DFT results

At the r2SCAN meta-GGA level, NaRbO (P4/nmm, tetragonal) shows an electronic permittivity of 3.11, an ionic permittivity of 8.77, a refractive index of 1.76, a birefringence of 0.024, a reflectance below the gap of 0.076 and an electronic polarisability of 5.26 Å³ per formula unit.
At the r²SCAN+rVV10 level, ZnNa2Br4 (Pnma, orthorhombic) shows a mean on site force constant (Na) of 32 N/m, a mean on site force constant (Zn) of 110 N/m and a mean on site force constant (Br) of 60 N/m.
According to HSE06 + spin-orbit coupling, TaS5 (P21/m, monoclinic) has a undoped conductivity over relaxation time (third, 300 K) of 11 ×10¹⁸ per Ω m s, a undoped conductivity over relaxation time (third, 600 K) of 11 ×10¹⁸ per Ω m s and a undoped conductivity over relaxation time (third, 900 K) of 11 ×10¹⁸ per Ω m s.
At the r2SCAN meta-GGA level, V4SnO12 (C2, monoclinic) shows an elastic constant (C44) of 16.8 GPa, an elastic constant (C55) of 20.2 GPa, an elastic constant (C66) of 37.9 GPa, an elastic constant (C15) of -7.6 GPa, an elastic constant (C25) of 0.3 GPa and an elastic constant (C35) of -3.2 GPa.
According to r²SCAN+rVV10, PtMn3S8 (R-3m, rhombohedral) (T = 300 K) has a lattice thermal conductivity of 25 W/(m K), an isotopically pure lattice thermal conductivity of 25 W/(m K), a lattice thermal conductivity in 100 nm grains of 11 W/(m K), a lattice thermal diffusivity of 13 mm²/s, an isochoric heat capacity of 1.93 MJ/(m³ K) and a heat capacity weighted anharmonic linewidth percent of frequency of 0.31.
At the HSE06 + spin-orbit coupling level, electron carriers in InLaSe2 (Amm2, orthorhombic) shows a Seebeck coefficient at 300 K (doping 1e+18 per cm³) of -513 μV/K, a Seebeck coefficient at 300 K (doping 1e+19 per cm³) of -319 μV/K, a Seebeck coefficient at 300 K (doping 1e+20 per cm³) of -137 μV/K and a Seebeck coefficient at 300 K (doping 1e+21 per cm³) of -32 μV/K.
According to r²SCAN+U, FeSn(BO3)2 (P-1) (at 300 K) has a frequency below which heat is carried (50%) of 90 cm-1 and a frequency below which heat is carried (90%) of 215 cm-1.
Experimentally, CaSiO3 (P-1) has a thermal conductivity of 2.5 W/(m K) (wollastonite). At the r2SCAN meta-GGA level, wollastonite (CaSiO3) (P-1) (at 300 K) shows a lattice thermal conductivity of 4.6 W/(m K), an isotopically pure lattice thermal conductivity of 4.7 W/(m K), a lattice thermal conductivity in 100 nm grains of 3.3 W/(m K), a lattice thermal diffusivity of 2.2 mm²/s, an isochoric heat capacity of 2.13 MJ/(m³ K) and a heat capacity weighted anharmonic linewidth percent of frequency of 2.0.